Compound  Symmetry  Functional  Remark  Energy of mixing from Cu2TlAlSe4 and Cu2TlAlS4 in the I-4 structure [meV/atom]
AlTlCu2Se2S2  P1  rev-vdW-DF2  doubtful: it includes the strain energy of another functional's geometry  1.656
AlTlCu2Se3S  P1  r²SCAN+SOC  -  2.034